DFT results

| formula | symmetry | system | method | remark | result |
|---|---|---|---|---|---|
| TlCu(CO3)(OH) | P63/m, hexagonal | - | HSE06 | - | calculated band gap 3.9 eV |
| orthorhombic TaBiO4 | - | - | r²SCAN | - | energy of formation -2.4 eV/atom |
| In2Te2S | Imm2, orthorhombic | - | r²SCAN+rVV10 | - | energy of formation -0.5 eV/atom |
| Ti2N2F | I4/mmm, tetragonal | - | r²SCAN | - | energy of formation -2.3 eV/atom |
| GeSe2 | Ibam, orthorhombic | - | rev-vdW-DF2 | - | net moment 0.0 μB/atom |
| KLiTiF6 (potassium lithium titanium fluoride) | P312, trigonal | - | HSE06 | - | calculated least direct gap 7.35 eV |
| Ba4FeTaO8 | Cmmm | - | r²SCAN+U | - | shear modulus 53 GPa; Young's modulus 137 GPa |
| ScTi9N9 (scandium titanium nitride) | P-1, triclinic | - | PBEsol+DMFT at 600 K, paramagnetic | - | mass enhancement by DMFT 1.18; electronic heat capacity coefficient γ by DMFT, per formula unit 22.8 mJ/(mol K²); instantaneous local moment by DMFT 1.466 μB; lasting local moment by DMFT 0.11 μB; paramagnet's gap by DMFT 0.0 eV |
| MgSnO3 | R3c | (01-12) surface | r²SCAN | may be polar | surface energy 1.9 J/m2 |
| MgAl2Te4 (magnesium aluminum telluride) | I-4, tetragonal | (101)-oriented surface | r²SCAN | - | surface energy 0.5 J/m2 |
| MoTeSe | P-3m1, trigonal | - | r²SCAN+rVV10 | - | net moment 0.0 μB/atom |
| Sc2Ni3Ga5 intermetallic | Cmc21, orthorhombic | - | r²SCAN | - | density 6.85 g/cm³; energy above competing phases 50 meV/atom; cohesive energy 4.20 eV/atom; states at Fermi level 0.40 per eV per atom |
| YMoFe11 intermetallic | Imm2, orthorhombic | (100)-oriented surface | r²SCAN | - | work function 3.9 eV |
| Fe8Co | I4/mmm | (631) surface | r²SCAN | - | surface energy 2.7 J/m2 |
| Cs2MoCl6 (cesium molybdenum chloride) | I4/mmm, tetragonal | - | r²SCAN | - | net moment 0.0 μB/atom |
| FeNi5P (iron nickel phosphide) | P4/mmm, tetragonal | (101)-oriented surface | r²SCAN | - | work function 4.3 eV |